Simulation summary

| Formula | System | Theory | Remark | Core-level Ta 4f7/2 binding-energy shift (relative to the substrate's own line) [eV] |
|---|---|---|---|---|
| amorphous Ta<sub>2</sub>O<sub>5</sub> with a surface OH density of 4.7 nm⁻² | surface Ta atom (bonded to 5 O, and to Br of the adsorbate; 1.9 Å below the adsorbate-free surface's top heavy atom) beside reacted HBr (split into Br (on Ta) and H (on O)), coverage 0.79 × 10¹⁴ cm⁻² | HSE06 ΔSCF on r2SCAN+rVV10 geometries | its lab check passed, but had no case like this; one small patch, and a learned potential made the glass; the surface is metastable, as it has a lower form; other products may be lower; less sure for a transition metal in a compound | -0.05 |